MgCa2O3 (space group Immm), O-site S (site 2 of 2), 1 in 15 by HSE06 => substitutional energy 2.95 eV